{"compound": "AlN", "system": "As_Al, N↑ − N↓ equivalent to 0 μB at q = +2 and 1 μB at q = +1", "method": "r2SCAN", "remark": "one charge is never the lowest (negative U); such values missed their lab check", "reorganization energy in charge state +2, from the optimized geometry of charge state +1 [eV]": 1.38, "electron–phonon coupling strength (Huang–Rhys factor) in charge state +2, from the geometry of charge state +1": 17, "ħω_eff, charge state q = +2, along the +2/+1 configuration coordinate [meV]": 78, "reorganization energy in charge state +1, from the optimized geometry of charge state +2 [eV]": 1.27, "electron–phonon coupling strength (Huang–Rhys factor) in charge state +1, from the geometry of charge state +2": 18, "ħω_eff, charge state q = +1, along the +2/+1 configuration coordinate [meV]": 65}
{"compound": "amorphous SiO2 slab bearing 4.1 OH per square nanometer of surface", "system": "band of the rock of CH2 bonded to C and Si (mixed with the rock of CH3 bonded to C; rock of CH2 bonded to two C; one mode per cell) at the reacting site before the step O-H* + O-Si(nPr)Cl2* → (O)2Si(nPr)Cl* + HCl (earlier: Si(nPr)Cl3 binds at O-H and loses Cl as HCl), 1.5 nm² supercell", "method": "rev-vdW-DF2", "remark": "not checked against measurements; one small patch, and a learned potential made the glass", "IR intensity per cell with the field normal to the surface [km/mol]": 4.3}
{"compound": "InGaZnO4 (amorphous, low density, 5.53 g/cm³)", "system": "nearest metal to an H on metal at an O vacancy holding one H (charge -1; with two electrons trapped on metals)", "method": "r²SCAN ΔSCF", "remark": "not checked against measurements; a learned potential made the glass; without the cell's charged background, about 0.2 eV higher per unit of positive charge; most sites may ionize in a larger cell; some sites include a lasting rearrangement of the glass; most sites are probably less stable than at charge +1", "Zn 2p core-level shift (CLS) averaged over 8 Zn sites and referenced to the mean Zn binding energy in the defect-free film [eV]": 0.17, "lowest Zn 2p binding energy shift among 8 Zn sites with respect to the Zn average in the defect-free film [eV]": -0.28, "Zn 2p chemical shift with respect to the average Zn 2p binding energy in the defect-free film, highest of 8 sites where that atom is zinc [eV]": 0.45}
{"compound": "O vacancy in the near-interface region of SiO2 on strained Si0.5Ge0.5(001) (matched to Si)", "system": "d = 4.2 Å from interface 1 into a-SiO2, local coordination 2 × Si", "method": "r2SCAN", "remark": "one site in one model; shallow levels aren't counted", "q (E_VBM ≤ EF ≤ E_CBM, Si0.5Ge0.5) [e]": 0.00}
{"compound": "aqueous conversion of [Sn(C2H7NO)(OH)(H2O)]⁺ (distorted seesaw, singlet, ligand bound by 1 alcohol OH and 1 amine N, protonated at coordinated alcohol O) to [Sn(C2H7NO)(OH)]⁺ (trigonal pyramidal, singlet, ligand bound by 1 alcohol OH and 1 amine N, protonated at coordinated alcohol O)", "system": "balanced by liquid water; ligand, in any protonation state: ethanolamine", "method": "PBE0-D3(BJ)/SMD//B3LYP-D4 with no outer waters", "remark": "not checked against measurements", "standard Gibbs energy change (ΔG°, 25 °C) [kJ mol⁻¹]": 0.4}
{"compound": "cubic O3Y2", "system": "Y-vacancy-assisted migration of Y-site Sc, path: the lowest for long-range travel, charge -3", "method": "r2SCAN", "remark": "not checked against measurements", "migration energy barrier [eV]": 2.72}
{"compound": "transfer of one phosphorus atom from adsorbed MoP(PF3)2 to the Mo/N-terminated β-Mo2N(001) surface to leave adsorbed Mo(PF3)2", "method": "optB88-vdW//rev-vdW-DF2", "remark": "this method puts whole depositions too far uphill", "reaction energy for separately adsorbed reactants and products [eV]": -0.33}
{"compound": "ordered Hf0.5Zr0.5O2", "space_group": "Pc, monoclinic", "system": "W_Hf-H_i, polar orthorhombic phase, Hf and Zr in alternate (001) planes, charge +1, spin 1, about C1 symmetry, nucleus: O with 1 H at 0.97 Å, 1 W at 2.13 Å, 1 Hf at 2.27 Å and 1 Zr at 2.36 Å, 2.13 Å from the atom with the most spin", "method": "PBEsol on HSE06 geometries", "a_iso(¹⁷O) [MHz]": 2.74, "¹⁷O anisotropic HFCC A_aniso (A∥ = A_iso + 2A_aniso) [MHz]": 1.12, "¹⁷O NQCC [MHz]": -5.05, "integrated spin magnetization in the atom's Voronoi volume [electrons]": 0.048}
{"compound": "surface reaction BH3_ads → BH2_ads + H_ads on Mo(110) with 10.7 × 10¹⁴ cm⁻² of preadsorbed O", "system": "1.12 nm² surface supercell", "method": "r²SCAN+rVV10//rev-vdW-DF2", "remark": "not checked against measurements; the layer rearranges into a higher form than its reference, and a lower one may exist; the layer rearranges into a lower form than its reference; the layer has a lower arrangement that the search missed", "reaction energy for separately adsorbed reactants and products [eV]": -0.20}
{"compound": "NH2/NH-terminated a-Si3N4, reconstructed, then dosed with HCl at 6.9 nm⁻²", "system": "recoil ejection of SiCl2 from the surface, SiCl2 with 2 Si-N bonds to the surface given a translational kick straight out along the normal, its Si starting 4.09 Å under the highest atom, in a 1.16 nm² cell at 0 K", "method": "r²SCAN molecular dynamics", "remark": "not checked against measurements; a weaker kick already tears the group apart; a learned potential made the glass; the threshold for a recoil of one of its atoms alone could be quite different", "recoil ejection threshold for Si leaving as SiCl [eV]": 27.6}
{"compound": "the reaction SiHCl3* → SiCl3* + H* on Ni-terminated δ-Ni2Si(100) (axes b < a < c) precovered with 13.4 Si per nm²", "system": "1.05 nm² cell", "method": "harmonic transition-state theory on optB88-vdW//rev-vdW-DF2", "remark": "the same calculation in rev-vdW-DF2 missed its lab check on clean surfaces' barriers; the surface itself rearranges", "log10 kf(200 °C) in s⁻¹": 5.8, "log10 kf(300 °C) in s⁻¹": 6.9, "log10 kf(400 °C) in s⁻¹": 7.6, "log10 of the reverse rate constant in s⁻¹ at 300 °C, per site at unit coverages": -2.9, "log10 of the reactive uptake coefficient per gas-surface collision at T = 300 °C": -4.3}
{"compound": "Al substituting for Si at the Σ3 (112)[1-10] symmetric tilt grain boundary of fluorite CoSi2", "system": "solute coverage 0.96 atoms/nm²", "method": "PBEsol", "remark": "not checked against measurements", "ΔE_seg, most stable site, referenced to the like site in bulk CoSi2 (negative for binding) [eV]": -0.49}
{"compound": "Al3Ru2", "space_group": "I4/mmm, tetragonal", "system": "Ar bound to the Ru vacancy, Ar coordination: 9 Al + 5 Ru", "method": "r2SCAN", "Ar vibrational energy ħω (lowest of three modes, frozen host lattice) [meV]": 16, "Ar vibrational energy ħω (middle of three modes, frozen host lattice) [meV]": 24, "energy of the highest of the three local vibrational modes of Ar in a frozen host lattice [meV]": 24}
{"compound": "Ge(111), with one H on each top Ge atom", "system": "ordered monolayer of the alkyne C20H38 (Ge-H* + R-C≡CH → Ge-CH=CHR*, R = octadecyl), 3.61 molecules per nm², 1 per cell", "method": "BEEF-vdW on rev-vdW-DF2 geometries", "remark": "not checked against measurements", "reaction energy per molecule relative to the uncoated surface and gas-phase molecules (negative = favorable) [eV]": -2.91}
{"compound": "SiTa2", "space_group": "I4/mcm, tetragonal", "system": "suspended (100)-oriented film, 0.72 nm in thickness,, 7-atomic-layer slab with two Si-terminated surfaces", "method": "r2SCAN", "relaxed interlayer distance between layers 1 and 2 from the top [Å]": 1.037, "relaxed interlayer distance between layers 2 and 3 from the top [Å]": 1.052, "relaxed interlayer distance between layers 3 and 4 from the top [Å]": 0.975}
{"compound": "Hf substituting for Ti in amorphous Ti42Si8N50", "system": "mean across local environments, one per site", "method": "PBEsol on r²SCAN geometries", "remark": "not checked against measurements; a learned potential made the glass", "energy of substitution with Hf and Ti chemical potentials taken from the bulk elements [eV]": 0.09}
{"compound": "hydroxylated (010) face of beta-Ga2O3 bearing 5.8 terminal and 5.8 bridging OH groups per square nanometer", "system": "Mo atom (bonded to 6 F, and to O of the surface) of intact adsorbed MoF6, surface concentration Γ = 0.73 nm⁻²", "method": "r²SCAN ΔSCF on r²SCAN+rVV10 geometries", "remark": "not checked against measurements; at best metastable, as a reacted form is lower; a bond of the surface opens; less sure, as electrons probably drifted into a level that the hole pulls down; less sure for a transition metal in a compound", "EB(Mo 3d5/2) − EB(Mo 3d5/2 of Mo bonded to 6 F in gas-phase MoF6) [eV]": -3.71, "final-state effect on the Mo 3d5/2 core-electron binding energy shift from Mo bonded to 6 F in gaseous MoF6 [eV]": -2.72}
{"compound": "surface-bound Al(CH3)3 on aluminum-terminated NiAl(100)", "method": "detailed balance with unit sticking on r²SCAN+rVV10//rev-vdW-DF2", "remark": "the same calculation in rev-vdW-DF2 missed its lab check on binding energies; some starts fell apart, so it may be short-lived", "log10 k_des (s⁻¹) at 200 °C": 0.9, "log10 k_des (s⁻¹) at 300 °C": 3.9, "log10 k_des (s⁻¹) at 400 °C": 6.0}
{"compound": "aqueous-phase oxidation of Si(GeH3)(SiH3)(OH)-GeH3 (a model cluster for SiGe) with H2O2 at the Si-Ge bond", "system": "3 extra explicit H2O, [etchant] = 1 M, multistep oxidation pathway", "method": "ωB97M-V/SMD//B3LYP-D4", "remark": "this method missed its lab check; ωB97M-V's barriers for Ge and SiGe are far above those from measured etch rates", "Gibbs energy of activation at 25 °C taken as the largest increase from the reactants or any preceding minimum [kJ mol⁻¹]": 95.3, "log10 of the Eyring rate constant per bond (s⁻¹) at 25 °C and 1 M etchant": -3.9, "log_10 of the per-bond second-order Eyring rate constant (M⁻¹ s⁻¹) at 25 °C in the dilute limit": -3.9}
{"compound": "TiN(001)/a-SiO2/TiN(001) stack with 1.7 extra O atoms per nm²", "system": "O atom (bonded to 2 Si at 1.68 to 1.71 Å and 1 Ti at 2.54 Å; 2.3 Å from the defect's centre; 2.3 Å into the amorphous SiO2 from the electrode's outer plane) at an O vacancy (2.0 Å into the amorphous SiO2 from the electrode's outer plane) in a stack", "method": "LAK ΔSCF on r²SCAN geometries", "remark": "atoms' shifts narrowly missed their lab check; one small model of the interface; the oxide's binding energies are probably too high", "O 1s BE (vs. EF, calibrated to one measured line) [eV]": 532.66}
{"compound": "the reaction Zn(C2H5)2* → Zn(C2H5)* + C2H5* on Ru(0001) precovered with 3.1 Me-amd per nm²", "system": "1.59 nm² cell, Me-amd: N,N'-dimethylacetamidinate", "method": "harmonic transition-state theory on rev-vdW-DF2", "remark": "this method missed its lab check on clean surfaces' barriers; any barrier to entering the layer is left out; may be too fast, as any rise to the separated fragments isn't counted", "log10 of the reactive sticking probability at 300 °C, assuming no blocking by the layer": -0.9}
{"compound": "Zr", "space_group": "P63/mmc", "system": "interstitial B, most stable site, B next to 6 Zr", "method": "r2SCAN", "remark": "rough, from a coarse k-mesh", "trace of the relaxation volume tensor [Å³]": 11.2}
{"compound": "HfO2", "space_group": "Pca21", "system": "In on Hf's site, charge 0, spin 1/2, about C1 symmetry, nucleus: In with 7 O at 2.07 to 2.47 Å, part of the defect, 2.47 Å from the atom with the most spin", "method": "HSE06", "remark": "a lower, rearranged state exists; the electron may be partly the host's own", "indium-115 quadrupole coupling constant eQV_zz/h [MHz]": -154, "EFG asymmetry parameter η": 0.76, "integrated spin magnetization in the atom's Voronoi volume [electrons]": 0.000, "net s-electron spin within the atom's projector augmented-wave sphere [electrons]": -0.004, "p-projected spin magnetization within the atom's PAW sphere [electrons]": -0.002, "d-projected spin magnetization within the atom's PAW sphere [electrons]": 0.004}
{"compound": "gas-phase DI channel e⁻ + TaFCl4 → 2e⁻ + TaFCl3⁺ + Cl", "method": "CCSD(T)//ωB97X-D3(BJ)", "remark": "not checked against measurements", "thermodynamic threshold energy at 0 K [eV]": 11.04}
{"compound": "vapor-phase ligand metathesis of InH(CH3)2 with SiH4 giving InH2(CH3) and SiH3CH3", "method": "PBE0-D3(BJ)//ωB97X-D3(BJ)", "remark": "not checked against measurements", "enthalpy barrier at 298 K with respect to the free reactants on the singlet potential energy surface [kJ mol⁻¹]": 112.2}
{"compound": "Au single adatom on hydroxylated α-Al2O3 (0001), bridging OH density 15.3 nm⁻²", "method": "transition-state theory on PBEsol with r²SCAN+rVV10's prefactor", "remark": "the same calculation in r2SCAN+rVV10 missed its lab check on barriers", "adatom hop rate per path along the second-easiest diffusion direction at 25 °C [s⁻¹]": 270, "adatom hop rate per path along the second-easiest diffusion direction at 100 °C [s⁻¹]": 27000, "adatom hop rate per path along the second-easiest diffusion direction at 250 °C [s⁻¹]": 5.1e+06, "adatom hop rate per path along the second-easiest diffusion direction at 400 °C [s⁻¹]": 9.3e+07}
{"compound": "amorphous In-Ga mixed oxide with a molar In-to-Ga ratio of 1:5", "system": "Ga atom (with a share of the trapped electrons; neighbours O at 1.80, 1.92 and 2.10 Å; nearest metal Ga at 2.45 Å; 1.82 Å from the defect) at an O vacancy holding one H (charge -1; as H on metal; the missing O was bonded to 1 In and 2 Ga; nearest metals Ga at 1.3 Å, Ga at 1.8 Å, In at 2.4 Å, Ga at 3.1 Å and Ga at 3.6 Å)", "method": "r2SCAN", "remark": "such values missed their lab check; a learned potential made the glass; the structure isn't a minimum in HSE06; it may ionize in a larger cell; metals trap two of the electrons, and in HSE06 such forms are almost never as stable as charge +1", "nuclear quadrupole coupling constant C_Q of ⁷¹Ga [MHz]": -41.8, "EFG asymmetry parameter η": 0.63}
{"compound": "bare NiSi(010), in the setting Pnma, whose b is the shortest axis", "system": "O atom (bonded to C and Ti) of intact adsorbed Ti(OiPr)4, coverage 0.44 per nm²", "method": "r²SCAN on r²SCAN+rVV10 geometries", "remark": "the thin slab distorts; the surface is metastable, as it has a lower form; partly dissociated, with a bond stretched by over 18%", "Bader atomic charge q(O) in the electronic ground state [e]": -1.12, "final-state Bader charge of O, including the core-hole charge [e]": -0.71, "increase in the adsorbate's Bader electron population with the core hole (an overestimate of the charge transfer)": 0.68}
{"compound": "reaction of H3O⁺(aq) with the AlN model cluster AlCl2(H2O)-NHAl(OH)2(H2O) that hydrolyzes the Al–N bond", "system": "3 extra explicit H2O, [etchant] = 1 M, hydrolysis pathway", "method": "ωB97M-V/SMD//B3LYP-D4", "remark": "this method missed its lab check; includes the metal's uptake of water; the metal may hold too few waters; forms with a further bridge, which can be much lower, were left out", "free energy of the pre-reaction complex with respect to the isolated reactants at 25 °C [kJ mol⁻¹]": -19.0, "Gibbs energy of activation Δ‡G from separated reactants (aluminum–nitrogen bond cleavage, T = 25 °C) [kJ mol⁻¹]": 21.3, "G(product complex) − G(separated reactants) at 25 °C [kJ mol⁻¹]": -86.2}
{"compound": "clean (111) surface of Cu2O", "system": "N atom (in C8H21N2Si; bonded to 2 C and Si, and to Cu of the surface) of reacted SiH2(NEt2)2 (split into C8H21N2Si (on Cu and O) and H (on Cu)), surface concentration Γ = 0.81 nm⁻²", "method": "HSE06 ΔSCF on r²SCAN+rVV10 geometries", "remark": "its lab check passed, but had no case like this; another termination may be more stable; the surface is metastable, as it has a lower form; includes a rearrangement of the slab; other products may be lower", "EB(N 1s) (adsorbate-free surface E_vac = 0, calibrated to one experimental line) [eV]": 404.93}
{"compound": "amorphous In-Zn mixed oxide with a molar In-to-Zn ratio of 2:1", "system": "In atom (bonded to 6 O and 1 H; to 6 O without the defect; 2.11 Å from the defect) at interstitial H (charge -1; as H on metal; nearest metals In at 1.7 Å, Zn at 1.8 Å, In at 2.1 Å, In at 3.3 Å and In at 3.4 Å)", "method": "r2SCAN", "remark": "not checked against measurements; a learned potential made the glass; usually not the lowest form at this charge; without the cell's charged background, about 0.2 eV higher per unit of positive charge; with the core hole its sign may differ", "initial-state chemical shift of the In 1s binding energy from its mean in the defect-free film [eV]": 0.04, "initial-state contribution to the In 1s binding energy shift, referenced to the same atom with no defect present [eV]": 0.04}
{"compound": "amorphous Ga-Zn mixed oxide with a molar Ga-to-Zn ratio of 1:5", "system": "Zn atom (bonded to 4 O; to 5 O without the defect; 2.44 Å from the defect) at an O vacancy (charge +2; the missing O was bonded to 4 Zn; nearest metals Zn at 1.9 Å, Zn at 2.0 Å, Zn at 2.3 Å, Zn at 2.4 Å and Ga at 2.9 Å)", "method": "HSE06 on r²SCAN geometries", "remark": "such values missed their lab check; a learned potential made the glass", "⁶⁷Zn quadrupolar coupling constant C_Q [MHz]": 18.0}